Task: estimate the r²SCAN+rVV10 result for trisilylamine adsorbed on bare β-Si3N4(0001) (coverage 0.67 per nm², intact) (remark: the surface is metastable, as it has a lower form; at best metastable, as a reacted form is lower in r2SCAN+rVV10).
Answer: length of the shortest adsorbate-to-surface H-Si bond 1.65 Å and largest change in Si-H bond length on adsorption 0.055 Å

Q: What does rev-vdW-DF2 give for Si₃H₈/CO-covered tetragonal MoSi₂(112) (Si-terminated, 9.7 CO/nm²) (1.24 nm² cell) (remark: the surface itself rearranges; the layer rearranges into a lower form than its reference; the layer has a lower arrangement that the search missed; may include a further rebuilding of the surface)?
A: The d(H_ads–Si_surf), shortest is 1.76 Å, the max. Si-H bond length (adsorbate) is 1.60 Å and the internal Si-Si bond length of the adsorbate is 2.35 Å.